crystal; space group; case; theory; remark; common logarithm of the vacancy content per matrix atom that puts half of the P in P–vacancy complexes at 100 °C; common logarithm of the vacancy content per matrix atom that puts half of the P in P–vacancy complexes at 400 °C; common logarithm of the vacancy content per matrix atom that puts half of the P in P–vacancy complexes at 800 °C
Mo3Si; Pm-3n; P trapped at a vacancy of Mo; PBEsol on rescaled r2SCAN geometries; not checked against measurements; -88.3; -49.1; -31.0